With r2SCAN+rVV10 shifted to the HSE06 gap, we obtain for CmTeI (Pmmn, #59) a theoretical offset of the absorption onset above the band gap of 0.28 eV, a photon energy at which the direct absorption coefficient reaches 10 μm⁻¹ of 2.67 eV, a direct-transition absorption coefficient α(589 nm) of 0.00 per μm and an ideal solar cell efficiency η (thickness L = 0.5 μm, direct absorption) of 10.3 %. With r²SCAN, we obtain for Y2Al2Sn (Cmmm, #65) an imaginary dielectric function ε2 (interband only) at 0.5 eV of 22, an imaginary dielectric function ε2 (interband only) at 0.75 eV of 25, an imaginary dielectric function ε2 (interband only) at 1 eV of 25, an imaginary dielectric function ε2 (interband only) at 1.25 eV of 28, an imaginary dielectric function ε2 (interband only) at 1.5 eV of 30 and an imaginary dielectric function ε2 (interband only) at 2 eV of 27. Calculations on K3YV2O8 (P-3m1, #164) with r²SCAN yield a Vzz at the Y nucleus of -2.76 ×10²¹ V/m², an EFG asymmetry parameter η at the Y site of 0.00, a Vzz at the V nucleus of -2.78 ×10²¹ V/m², an EFG asymmetry parameter η at the V site of 0.00, a V quadrupolar coupling constant CQ (absolute value) of 3.50 MHz and a frequency of the uppermost V NQR line of 0.750 MHz. Calculations on Tl2SeBr6 (P21/c, #14) with r2SCAN+rVV10 yield an E_f of -0.56 eV/atom.